Crystal  Symmetry  Case  Method  Remark  net spin magnetization summed over all Hf sites [electrons]  net spin magnetization summed over all O sites [electrons]  net spin magnetization summed over all P sites [electrons]
monoclinic HfO2  P21/c  P on O's site, charge 0, spin 1/2, on the O site with 3 Hf at a mean 2.08 Å, about C1 symmetry  HSE  this charge is never the stable one  0.09  0.29  0.62